DFT results

crystal & symmetry & theory & modulus of rigidity [GPa] & E [GPa] \\
\hline
Mg15O14 & P4/mmm & r2SCAN & 85 & 201 \\
Hf$_{3}$Ti$_{3}$BBi$_{2}$ & P-62m & r2SCAN & 75 & 187 \\
bismuth orthoborate & P2$_{1}$/c & r2SCAN & 28 & 73 \\
Hf$_{2}$CuBi$_{2}$ & I4/mmm & r2SCAN+rVV10 & 21 & 56 \\
Ca$_{2}$DyTaO$_{6}$ & P2$_{1}$/c & r2SCAN & 85 & 215 \\
ordered Cd$_{0.25}$Zn$_{0.75}$S & Pmn2$_{1}$ & r2SCAN+rVV10 & 28 & 76 \\
Ba$_{2}$Pt$_{3}$O$_{8}$ & R-3m & r2SCAN & 33 & 90 \\
Pt$_{3}$Be & Pm-3m & r2SCAN & 95 & 254 \\